Calculated properties

At the level of a mean-field microkinetic model on RPBE//rev-vdW-DF2 (worse than guessing on published processes), plasma-free ALD of Ru metal on Ru(0001) with [RuCl2(CO)3]2 and H2O (doses: 10 Pa for 2 s then 100 Pa for 10 s, with 5 s purges) (remark: this model missed its lab check; the model has no sink for the precursor's carbon, so any that stays limits growth; no growth of Ru; that may be false, as this functional puts deposition too far uphill; a gap in growth may be false, as a full layer can jam in the model) shows a net growth per cycle of ruthenium at a deposition temperature of 300 °C of 0.00 atoms/nm² and a net growth per cycle of ruthenium at a deposition temperature of 400 °C of 0.00 atoms/nm².